Li$_3$Hg$_2$In$_3$S$_8$ (P$\bar{4}$) by SevenNet-0 (machine-learned potential) → bulk modulus B$_0$ 36 GPa